Calculated properties

With CHGNet 0.3.0 (machine-learned potential), we obtain for CrPd6In [P4/mmm] a volume of 15.7 Å³/atom.